Cl5K2Ni (space group I4mm, no. 107) by r²SCAN → VRH shear modulus G 6.07 GPa, Young's modulus (Voigt–Reuss–Hill average) 16.20 GPa, elastic tensor component C11 26.05 GPa, elastic tensor component C12 11.55 GPa, elastic tensor component C13 13.08 GPa, elastic tensor component C33 20.41 GPa
Cd4Cu2La3 (space group C2/m, no. 12) by PET-MAD-S 1.6 (machine-learned potential) → VRH shear modulus G 22.61 GPa, Young's modulus (Voigt–Reuss–Hill average) 59.88 GPa, Poisson's ratio νH in the Hill approximation 0.324, polycrystalline P-wave velocity 3.364 km/s, polycrystalline transverse sound velocity 1.716 km/s, Debye characteristic temperature from elastic data 198.8 K
NbW6Al (space group R-3m) by PET-OMat-S (machine-learned potential) → VRH shear modulus G 92.54 GPa, Young's modulus (Voigt–Reuss–Hill average) 247.3 GPa, elastic tensor component C11 396.2 GPa, elastic tensor component C12 194.3 GPa, elastic tensor component C13 168.1 GPa, elastic tensor component C33 414.8 GPa
calcium metavanadate (space group P-31m, no. 162) by MACE-MPA-0 (machine-learned potential) → VRH shear modulus G 42.57 GPa, Young's modulus (Voigt–Reuss–Hill average) 112.2 GPa, elastic tensor component C11 217.6 GPa, elastic tensor component C12 104.2 GPa, elastic tensor component C13 54.98 GPa, elastic tensor component C33 122.6 GPa
Cd2HgS2Se (space group P3m1, no. 156) by DFT-LDA → VRH shear modulus G 16.59 GPa, Young's modulus (Voigt–Reuss–Hill average) 45.68 GPa, elastic tensor component C11 88.96 GPa, elastic tensor component C12 50.28 GPa, elastic tensor component C13 45.06 GPa, elastic tensor component C33 95.13 GPa
Cu3Mo4 (space group Fmmm, no. 69) by MACE-MPA-0 (machine-learned potential) → VRH shear modulus G 54.21 GPa, Young's modulus (Voigt–Reuss–Hill average) 149.4 GPa, Poisson's ratio νH in the Hill approximation 0.378, polycrystalline P-wave velocity 5.391 km/s, polycrystalline transverse sound velocity 2.386 km/s, Debye characteristic temperature from elastic data 330.2 K
cristobalite-like germanium(IV) selenide (space group I-42d, no. 122) by r²SCAN → VRH shear modulus G 12.96 GPa, Young's modulus (Voigt–Reuss–Hill average) 31.88 GPa, elastic tensor component C11 37.50 GPa, elastic tensor component C12 -0.85 GPa, elastic tensor component C13 20.67 GPa [measured: GeSe2 (amorphous): shear modulus = 10 GPa, Young's modulus = 27.5 GPa]
AgBaCl6 (space group R-3m, no. 166) by PET-MAD-S 1.6 (machine-learned potential) → VRH shear modulus G 12.87 GPa, Young's modulus (Voigt–Reuss–Hill average) 33.62 GPa, elastic tensor component C11 35.30 GPa, elastic tensor component C12 18.47 GPa, elastic tensor component C13 25.05 GPa, elastic tensor component C33 70.00 GPa
BaCdPt (space group P4/nmm) by r²SCAN → VRH shear modulus G 18.33 GPa, Young's modulus (Voigt–Reuss–Hill average) 48.71 GPa, elastic tensor component C11 73.05 GPa, elastic tensor component C12 27.45 GPa, elastic tensor component C13 40.56 GPa, elastic tensor component C33 63.92 GPa
HfSn2O6 (space group P-31m) by GGA-PBEsol → VRH shear modulus G 100.9 GPa, Young's modulus (Voigt–Reuss–Hill average) 259.1 GPa, elastic tensor component C11 351.6 GPa, elastic tensor component C12 159.2 GPa, elastic tensor component C13 147.4 GPa
Cu2O2Se2Sr2Zn (space group I4/mmm, no. 139) by GGA-PBEsol → VRH shear modulus G 40.36 GPa, Young's modulus (Voigt–Reuss–Hill average) 104.1 GPa, elastic tensor component C11 167.9 GPa, elastic tensor component C12 72.35 GPa, elastic tensor component C13 49.37 GPa
MoSi2V2 (space group P4/mbm, no. 127) by PET-OMat-S (machine-learned potential) → VRH shear modulus G 104.5 GPa, Young's modulus (Voigt–Reuss–Hill average) 266.0 GPa, elastic tensor component C11 340.2 GPa, elastic tensor component C12 161.5 GPa, elastic tensor component C13 128.7 GPa, elastic tensor component C33 259.4 GPa
rock salt germanium(II) sulfide (space group Fm-3m, no. 225), at 2 GPa by r2SCAN+rVV10 → VRH shear modulus G 57.25 GPa, Young's modulus (Voigt–Reuss–Hill average) 140.2 GPa, elastic tensor component C11 223.7 GPa, elastic tensor component C44 37.46 GPa
TiRu2Ga (space group Fm-3m), on the lattice of TiCo2Ga by PET-OMat-S (machine-learned potential) → VRH shear modulus G 130.0 GPa, Young's modulus (Voigt–Reuss–Hill average) 349.9 GPa, elastic tensor component C11 509.4 GPa, elastic tensor component C12 313.6 GPa, elastic tensor component C44 157.2 GPa, Poisson's ratio νH in the Hill approximation 0.346
ScBiGa2O6 (space group P-3) by MACE-MPA-0 (machine-learned potential) → VRH shear modulus G 65.35 GPa, Young's modulus (Voigt–Reuss–Hill average) 171.8 GPa, elastic tensor component C11 210.9 GPa, elastic tensor component C12 115.3 GPa, elastic tensor component C13 122.0 GPa, elastic tensor component C33 260.1 GPa
Ga3Ti4V (space group I4/mmm, no. 139) by GGA-PBEsol → VRH shear modulus G 53.23 GPa, Young's modulus (Voigt–Reuss–Hill average) 141.5 GPa, elastic tensor component C11 239.3 GPa, elastic tensor component C12 44.91 GPa, elastic tensor component C13 127.5 GPa, elastic tensor component C33 163.6 GPa
RbSb2TlZn2 (space group P-3m1, no. 164) by PET-OMat-S (machine-learned potential) → VRH shear modulus G 15.68 GPa, Young's modulus (Voigt–Reuss–Hill average) 38.32 GPa, elastic tensor component C11 66.07 GPa, elastic tensor component C12 18.99 GPa, elastic tensor component C13 9.88 GPa, elastic tensor component C33 24.48 GPa
Al3As2CuTe2 (space group P-4m2, no. 115) by PET-OMat-S (machine-learned potential) → VRH shear modulus G 30.84 GPa, Young's modulus (Voigt–Reuss–Hill average) 78.66 GPa, elastic tensor component C11 105.2 GPa, elastic tensor component C12 26.57 GPa, elastic tensor component C13 43.98 GPa, elastic tensor component C33 86.39 GPa
K2TeO2F4 (space group I4/m), on the lattice of Rb2TeO2F4 by r²SCAN → VRH shear modulus G 6.93 GPa, Young's modulus (Voigt–Reuss–Hill average) 16.35 GPa, elastic tensor component C11 13.23 GPa, elastic tensor component C12 2.47 GPa, elastic tensor component C13 5.96 GPa
Cu2GaVS4 (space group I-4) by MACE-MPA-0 (machine-learned potential) → VRH shear modulus G 20.69 GPa, Young's modulus (Voigt–Reuss–Hill average) 56.49 GPa, elastic tensor component C11 84.32 GPa, elastic tensor component C12 62.39 GPa, elastic tensor component C13 61.64 GPa, elastic tensor component C33 89.05 GPa
CoAg3Cu4 (space group P2/m) by SevenNet-0 (machine-learned potential) → VRH shear modulus G 32.44 GPa, Young's modulus (Voigt–Reuss–Hill average) 88.65 GPa, Poisson's ratio νH in the Hill approximation 0.366, polycrystalline P-wave velocity 4.073 km/s, polycrystalline transverse sound velocity 1.870 km/s, Debye characteristic temperature from elastic data 258.8 K
Fe3Pt2PdNi2 (space group Pmmm) by EAM (force field) → VRH shear modulus G 45.28 GPa, Young's modulus (Voigt–Reuss–Hill average) 125.6 GPa, Poisson's ratio νH in the Hill approximation 0.387, polycrystalline P-wave velocity 4.313 km/s, polycrystalline transverse sound velocity 1.852 km/s, Debye characteristic temperature from elastic data 270.0 K
Cl6Cs2HgPb (space group Fm-3m, no. 225) by PET-MAD-S 1.6+D3(BJ) (machine-learned potential) → VRH shear modulus G 10.16 GPa, Young's modulus (Voigt–Reuss–Hill average) 27.33 GPa, elastic tensor component C11 47.18 GPa, elastic tensor component C12 20.44 GPa, elastic tensor component C44 8.45 GPa, Poisson's ratio νH in the Hill approximation 0.345
Al2InN4Sc (space group P4/mmm, no. 123) by PET-MAD-S 1.6 (machine-learned potential) → VRH shear modulus G 162.5 GPa, Young's modulus (Voigt–Reuss–Hill average) 390.7 GPa, elastic tensor component C11 375.5 GPa, elastic tensor component C12 144.8 GPa, elastic tensor component C13 138.2 GPa, elastic tensor component C33 374.1 GPa
Ag2Al3Mo2Ni (space group P4mm, no. 99) by HSE (remark: doubtful: the run may have ended in a false, metastable or unconverged electronic or spin state) → VRH shear modulus G 58.21 GPa, Young's modulus (Voigt–Reuss–Hill average) 148.8 GPa, elastic tensor component C11 161.0 GPa, elastic tensor component C12 129.5 GPa, elastic tensor component C13 57.86 GPa, elastic tensor component C33 195.9 GPa
HfO4Pt (space group C2/m, no. 12) by SevenNet-0+D3(BJ) (machine-learned potential) → VRH shear modulus G 34.01 GPa, Young's modulus (Voigt–Reuss–Hill average) 84.60 GPa, total energy with respect to the I41md structure 128.6 meV atom⁻¹, Poisson's ratio νH in the Hill approximation 0.244
Fe2Pt3Co2 (space group C2/m) by MACE-MPA-0 (machine-learned potential) → VRH shear modulus G 81.03 GPa, Young's modulus (Voigt–Reuss–Hill average) 215.9 GPa, Poisson's ratio νH in the Hill approximation 0.332, polycrystalline P-wave velocity 4.748 km/s, polycrystalline transverse sound velocity 2.381 km/s, Debye characteristic temperature from elastic data 333.7 K
CaO6PbTe (space group P312, no. 149), on the lattice of SrPbTeO6 by GGA-PBEsol → VRH shear modulus G 31.82 GPa, Young's modulus (Voigt–Reuss–Hill average) 81.59 GPa, elastic tensor component C11 162.0 GPa, elastic tensor component C12 80.98 GPa, elastic tensor component C13 22.24 GPa
Na8AgAuBr6 (space group Immm) by PET-OMAD-S (machine-learned potential) → VRH shear modulus G 10.61 GPa, Young's modulus (Voigt–Reuss–Hill average) 26.90 GPa, Poisson's ratio νH in the Hill approximation 0.268, polycrystalline P-wave velocity 2.972 km/s, polycrystalline transverse sound velocity 1.673 km/s, Debye characteristic temperature from elastic data 185.9 K
GdLa3O (space group P4/mmm, no. 123) by MACE-MPA-0 (machine-learned potential) → VRH shear modulus G 27.40 GPa, Young's modulus (Voigt–Reuss–Hill average) 69.47 GPa, Poisson's ratio νH in the Hill approximation 0.268, polycrystalline P-wave velocity 3.495 km/s, polycrystalline transverse sound velocity 1.969 km/s, Debye characteristic temperature from elastic data 215.5 K
Ba2GeSiSr2 (space group P-4m2, no. 115) by r²SCAN → VRH shear modulus G 13.90 GPa, Young's modulus (Voigt–Reuss–Hill average) 35.45 GPa, elastic tensor component C11 43.88 GPa, elastic tensor component C12 24.36 GPa, elastic tensor component C13 10.72 GPa
Ga3Al3N4P2 (space group P3m1) by PET-OMat-S (machine-learned potential) → VRH shear modulus G 71.32 GPa, Young's modulus (Voigt–Reuss–Hill average) 180.0 GPa, elastic tensor component C11 214.5 GPa, elastic tensor component C12 74.00 GPa, elastic tensor component C13 74.46 GPa, elastic tensor component C33 262.3 GPa